We ran HSE on the neutral V_Ni defect (next to 4 Fe, 4 Ni and 4 Pt) in tetragonal intermetallic Fe2Pt3Ni3 in I4_122 (supercell size: 32 atoms) and found that its density of states within about 0.4 eV of the Fermi level is 0.236 states/eV per atom, its spin polarisation near the Fermi level is -22.15 %, its net spin moment of the cell is 43.93 μB and its largest spin moment on one atom is 3.662 μB.
When SrMg4Ge3 in P4/mmm is calculated with rev-vdW-DF2, the density of states within about 0.4 eV of the Fermi level is 0.164 states/eV per atom.
We ran GGA-PBEsol on the Ni_Pd defect in cubic Ti6PdSb (titanium palladium antimonide) in Pm-3 (sublattice concentration 1/4) and found that its density of states within about 0.4 eV of the Fermi level is 1.137 states/eV per atom.
We ran GGA-PBEsol on the neutral V_Se defect in hexagonal Hf4AlC2Se in P-6m2 (supercell size: 32 atoms) and found that its density of states within about 0.4 eV of the Fermi level is 0.288 states/eV per atom.